Simulation summary

La3AcTe2 (I4mm); r2SCAN+rVV10; heat of formation -1.20 eV atom⁻¹
BaSn2Te2S (Imm2), gap: HSE06, wavelength: 589, thickness: 500; r2SCAN with independent particles and HSE06's gap, at long wavelengths; index of refraction n(λ → ∞) at the independent-particle level 4.09; static birefringence Δn (IPA) 0.823
Mg3Ir2H6 (C2/m); a learned potential, on a structure that the potential relaxed and DFT didn't; equilibrium volume V0 from ML force field relaxation only (no DFT relaxation) 9.80 Å³/atom; MLFF formation energy E_form of the MLFF-optimised structure without DFT re-optimisation -0.282 eV atom⁻¹; ΔE_MLIP vs. competing phases (MLIP-relaxed, not DFT-relaxed) 91 meV atom⁻¹
TlCdF3 (Pm-3m); HSE06; calculated VBM–CBM gap 5.49 eV
cesium bismuth double molybdate (P-3m1); DD-r2SCANH with spin-orbit coupling; calculated VBM–CBM gap 5.52 eV
Y4As3Se (Pm-3m); r²SCAN; density ρ 5.60 g/cm^3; E_hull (compound itself excluded from the hull) 7 meV atom⁻¹; cohesive energy of the solid 5.37 eV atom⁻¹; density of states at the Fermi level 0.21 per eV per atom
FeB-type YCu (Pnma); r²SCAN; density ρ 5.89 g/cm^3; E_hull (compound itself excluded from the hull) -39 meV atom⁻¹; cohesive energy of the solid 4.25 eV atom⁻¹; density of states at the Fermi level 0.62 per eV per atom
nordenskiöldine (CaSn(BO3)2); r²SCAN; pressure coefficient dν/dP of the highest optical mode at Γ 5.19 cm⁻¹ per GPa; mode Grüneisen parameter of the highest-frequency zone-center phonon 0.51; pressure coefficient of the highest-frequency Raman-active mode 5.49 cm⁻¹ per GPa; minimum Grüneisen parameter of zone-center modes above 50 cm⁻¹ -0.26; bulk modulus under hydrostatic pressure 122 GPa; ω_max(Γ) without LO-TO splitting 1241 cm⁻¹
BaIn6Ge2 (P4/mmm); r²SCAN; net magnetization 0.00 μB per atom
α-NaFeO2-type SrHfN2 (R-3m); r²SCAN; minimum directional electron effective mass 0.28 mₑ; m*e along the heaviest axis 0.30 mₑ; electron DOS mass 0.77 mₑ; vertical energy gap from the conduction band edge to the next band up 4.79 eV; minimum CB to CB+1 separation ΔE_min around the CBM 4.58 eV; effective hole mass mh* along the direction of smallest mass 0.42 mₑ
orthorhombic barium dichloride; r2SCAN, of the electrons alone, at long wavelengths; refractive index n 1.749; birefringence Δn 0.011; vs measured: refractive index 1.736 (α)
PbSn(AsO4)2 (C2/m); r²SCAN; high-frequency dielectric constant 3.57; lowest optical phonon frequency ω_opt(Γ) -27 cm⁻¹; frequency of the highest optical mode at the Γ point (LO–TO splitting included) 938 cm⁻¹
NaSn (P4/mmm); r²SCAN; r2SCAN resistivity of a square wire of width 8 nm at 300 K 20.8 μΩ-cm
o-MAX TiMo2AlC2; isotropic Eliashberg theory in PBEsol; Tc (isotropic Migdal–Eliashberg) 1.4 K
ScHCl (R-3m); r2SCAN+rVV10; plasmonic quality factor −ε1/ε2 at 633 nm 0.00; reflectance at 633 nm 34 %
CsLiBe2Cl6 (P1), gap: G0W0; the Bethe-Salpeter equation (on r2SCAN's bands, from G0W0's gap); calculated first bright exciton energy (based on the G0W0 gap) 8.50 eV
YOTeI (P4/nmm); r2SCAN+rVV10; volume per atom 26.6 Å³/atom
RaOs2B2 (I4/mmm); r2SCAN+rVV10, for the best-conducting or the mean polarisation (remark: above a zero of ε1 at 1.20 eV that is too damped to count); lowest plasmon energy for the most conductive or the average polarisation 7.78 eV
GaSn2Br5 (Pbcn); r2SCAN+rVV10; calculated VBM–CBM gap 2.47 eV
sodium yttrium tetrafluoride (P4/mmm); r²SCAN; low-frequency dielectric constant 7.4
K3TaSe2S2 (Fmm2); an optimally tuned hybrid (PBE-based, with a spin-orbit correction); excess of the minimum direct energy gap over Eg as predicted by the optimally tuned hybrid 0.00 eV
enargite (Cu3AsS4); r2SCAN+rVV10; density ρ 4.58 g/cm^3; E_hull (compound itself excluded from the hull) 25 meV atom⁻¹; cohesive energy of the solid 3.76 eV atom⁻¹; vs measured: density 4.463 g/cm³ (enargite, 299 K)
MgZnGa (P6_3mc); r²SCAN; heat of formation -0.12 eV atom⁻¹
La2Yb2Sb3 (I-4); PBEsol, quasi-harmonic to first order; average αL (PBEsol, 300–1000 K) 13.6 ×10⁻⁶ K⁻¹; mean linear thermal expansivity at 300 K calculated with the PBEsol functional 13.3 ×10⁻⁶ K⁻¹; GGA-PBEsol mean Grüneisen coefficient at 300 K 1.48; (∂P/∂T)_V at 300 K from PBEsol 2.08 MPa/K
CsCrSnSe4 (Pm); r2SCAN+rVV10; volume per atom 30.4 Å³/atom
ScGaO3 (P63cm); r²SCAN; hole effective mass in the heaviest direction 4.20 mₑ; separation ΔE between the top valence band and the next lower band at the hole band edge 0.09 eV; minimum CB to CB+1 separation ΔE_min around the CBM 0.87 eV; smallest energy separation to the next band among states near the valence band maximum 0.00 eV; abs(Ec↑ − Ec↓) 0.00 eV; splitting between the spin-up and spin-down valence band maxima 0.00 eV
SrSnP2S6 (P2_1); r2SCAN+rVV10; dn_avg/dP 62.83 10⁻³ per GPa; largest stress-optical coefficient 18.53 per TPa; maximum M2 (longitudinal acoustic mode) 150.35 10⁻¹⁵ s³/kg; Brillouin figure (n⁷p²/ρv)_max 3167 10⁻⁹ m² s/kg
LaAcO3 (P3m1); r²SCAN; density ρ 7.90 g/cm^3; E_hull (compound itself excluded from the hull) 8 meV atom⁻¹; cohesive energy of the solid 6.83 eV atom⁻¹
Sr4H4I3Br (Pmm2); r2SCAN+rVV10; modulus of rigidity (G) 17.1 GPa; Young's modulus E 42.1 GPa
TiReTc (P-3m1); PBEsol; volume per atom 14.5 Å³/atom
MgZn2As2 (P-3m1); HSE06 (remark: without LO-TO splitting); highest optical phonon frequency at Γ 240 cm⁻¹
Si12O23 (P1); r2SCAN, averaged at 300 K; average hole effective mass 9.73 mₑ